r2SCAN gives orthorhombic RuTaP (Pnma) a density of 12.42 g/cm³, a formation energy with respect to competing phases of -55 meV/atom, an atomisation energy per atom of 6.70 eV/atom and a density of states at the Fermi level of 0.20 per eV per atom.